First-principles data

Calculations on Pd2LiBi (Fm-3m) with r2SCAN yield a calculated band gap of 0.0 eV.
Calculations on SrNi2Ge2 (I4/mmm) (external pressure of 9 GPa) with PBE yield a change in volume of -9.011 %.
With PET-OMAD-S+D3(BJ) (machine-learned potential), we obtain for ordered In0.5Al0.5Sb (P3m1) ((0001) in-plane biaxial strain of +0.5%) a volume of 31 Å³/atom.
Calculations on Ga3AlAs4 (Amm2) with HSE06@PBE yield a calculated band gap of 1.4 eV. As measured, Ga0.75Al0.25As (alloy, F-43m) has a band gap of 1.81 eV (film, 300 K, direct, reflectivity).
Calculations on ordered Si0.1Ge0.9 (Cm) with PET-OMAD-S (machine-learned potential) yield an elastic Debye temperature of 333.3 K.
Calculations on Y3TlZnP4 (P-43m) (+1.6% biaxial strain in the (001) plane) with PBE yield a static permittivity of 12.
With PET-OMat-S (machine-learned potential), we obtain for AgNiP (Pnma) (remark: without LO-TO splitting) a top optical phonon of 319 cm-1.
Calculations on ordered Mg0.5Zn0.5O (P3m1) with HSE06@PBE yield a calculated band gap of 3.6 eV. In experiments on Mg0.5Zn0.5O (alloy), the band gap is 4.5 eV (film, metastable solid solution).
Calculations on eta-AuSn4 (Ccce) with PBE+rVV10L (remark: doubtful: it includes the strain energy of another functional's geometry) yield an energy of formation of -0.1 eV/atom. In experiments on AuSn4 (η, Aea2), the formation enthalpy is -38.7 kJ/mol (273 K).
With HSE06@PBE, we obtain for Si2GeO6 (C222) a calculated band gap of 6.6 eV.
With PBE, we obtain for Cu6STeCl2 (C2) a mean electron mass of 0.20 m_e.
With SevenNet-l3i5 (machine-learned potential), we obtain for strontium hafnate (Imma) an energy of formation of -3.4 eV/atom. Measurements on SrHfO3 (Pnma) find a formation enthalpy of -426.26 kcal/mol (298 K).
Calculations on TaMoCo6 (P-6m2) (-0.75% biaxial strain in the (0001) plane) with PBEsol yield a lattice constant a of 5.031 Å, a lattice constant c of 4.080 Å, a density of 11.71 g/cm³, a mean distance to the nearest neighbour of 2.439 Å, a shortest distance from Ta to its first shell of neighbours of 2.516 Å and a longest distance from Ta to its first shell of neighbours of 2.549 Å.
With MACE-MPA-0+D3(BJ) (machine-learned potential), we obtain for YSc2InN4 (R3m) a lowest optical phonon at the zone centre (negative if imaginary) of 93.72 cm⁻¹.
With PBE, we obtain for LiLaRu2O6 (P4/mmm) a density of states within about 0.2 eV of the Fermi level of 0.679 states/eV per atom, a spin polarisation near the Fermi level of 14.94 % and a largest spin moment on one atom of 0.341 μB.
Calculations on PdSn (Pnma) (+1% (010) biaxial strain, out-of-plane dimension fixed) with MACE-MPA-0 (machine-learned potential) yield an energy relative to the unstrained cell of 2.018 meV/atom and a mean in-plane stress, positive in tension of 1.579 GPa.